{"formula": "Mg₃Au₂In", "sg": "P4/mmm", "xc": "r2SCAN", "mean net atomic charge of Mg from Bader analysis [e]": 1.59, "mean net atomic charge of Au from Bader analysis [e]": -1.83, "mean net atomic charge of In from Bader analysis [e]": -1.09}